Calculated properties

| crystal | system | method | shortest interfacial N-Cu bond, adsorbate N to substrate Cu [Å] |
|---|---|---|---|
| atomic N adsorbed on Cu(100), with half a layer of Cl in fourfold hollows (c(2×2)) | coverage of 0.99 nm⁻² | RPBE | 1.92 |